DFT results

## SrO (space group Fm3̄m), on the lattice of BaO
GLLB-SC results
orientationally averaged effective hole mass (harmonic average): 1.371 m0

## SnSi₄Ge₅ (space group Cm)
PBEsol results
remark: doubtful: the gap is so narrow that the bands may be inverted
orientationally averaged effective hole mass (harmonic average): 0.114 m0

## Ge3Si7 (space group Imm2)
rVV10 results
orientationally averaged effective hole mass (harmonic average): 0.179 m0

## MgZn₄O₅ (space group R3m), +1% biaxial strain in the (0001) plane
LDA results
orientationally averaged effective hole mass (harmonic average): 0.510 m0

## TaNb₃N₄ (space group Pmm2), at 1.5 GPa
PBE results
remark: doubtful
orientationally averaged effective hole mass (harmonic average): 0.854 m0

## KPbCO₃F (space group P6̄m2)
PBE results
orientationally averaged effective hole mass (harmonic average): 0.728 m0

## CdZn4S3Se2 (space group R3m)
PBEsol results
orientationally averaged effective hole mass (harmonic average): 0.336 m0
shear modulus (VRH average): 27.14 GPa
Young's modulus (Voigt–Reuss–Hill average): 71.92 GPa
elastic constant C11: 105.8 GPa
elastic constant C12: 51.78 GPa

## Si₂GeO₆ (space group C222), +2% biaxial strain in the (001) plane, other dimensions held
r2SCAN results
remark: doubtful
orientationally averaged effective hole mass (harmonic average): 2.860 m0
E_strained − E_unstrained: 8.435 meV atom⁻¹

## alpha-Si₃N₄
AM05 results
remark: doubtful
orientationally averaged effective hole mass (harmonic average): 1.394 m0

## Cs₂LiIrC₆N₆ (space group Fm3̄m)
LDA results
orientationally averaged effective hole mass (harmonic average): 2.137 m0

## Sc4InB2N7 (space group Cm)
PBE results
orientationally averaged effective hole mass (harmonic average): 0.612 m0

## Sc₂GaAlO₆ (space group P6̄m2), -3% biaxial strain in the (0001) plane
LDA results
orientationally averaged effective hole mass (harmonic average): 1.241 m0
half-trace of the in-plane stress tensor (compression negative): -12.55 GPa

## BaHfTi₂O₇ (space group Imma), at 8 GPa
PBEsol results
orientationally averaged effective hole mass (harmonic average): 0.726 m0

## InAlO₃ (space group R3c), +1% biaxial strain in the (0001) plane
PBEsol results
remark: doubtful
orientationally averaged effective hole mass (harmonic average): 3.314 m0

## Y3Si6N11 (space group P4bm), +1% uniaxial strain along [001]
mBJ results
orientationally averaged effective hole mass (harmonic average): 1.701 m0

## SiC (space group P6̄m2), +3.6% biaxial strain in the (0001) plane, other dimensions held
rev-vdW-DF2 results
remark: doubtful
orientationally averaged effective hole mass (harmonic average): 0.719 m0
experiment: unstrained SiC (6H, P63mc): hole mass 1 m_e (single overall value)

## Hf₃ZrO₈ (space group C222)
LAK results
remark: doubtful
orientationally averaged effective hole mass (harmonic average): 2.032 m0

## YScGaN₃ (space group I4mm)
PBE results
remark: doubtful
orientationally averaged effective hole mass (harmonic average): 0.336 m0

## Zr₂N₂O (space group I4/mmm)
vdW-DF results
remark: doubtful
orientationally averaged effective hole mass (harmonic average): 0.684 m0

## ZrO2 (space group P42/nmc), -2.4% biaxial strain in the (110) plane
BLYP results
remark: doubtful
orientationally averaged effective hole mass (harmonic average): 1.466 m0

## cubic BaTiO₃, +4.5% uniaxial strain along [001]
PBEsol results
remark: doubtful
orientationally averaged effective hole mass (harmonic average): 1.162 m0

## alpha-PbF2 (space group Pnma), +2.4% biaxial strain in the (001) plane
GLLB-SC results
orientationally averaged effective hole mass (harmonic average): 2.363 m0

## Rb₂ScAgBr₆ (space group Fm3̄m), +3% biaxial strain in the (111) plane
optB88-vdW results
orientationally averaged effective hole mass (harmonic average): 0.701 m0

## ScGaGeSiO₇ (space group P1)
optB88-vdW results
orientationally averaged effective hole mass (harmonic average): 3.019 m0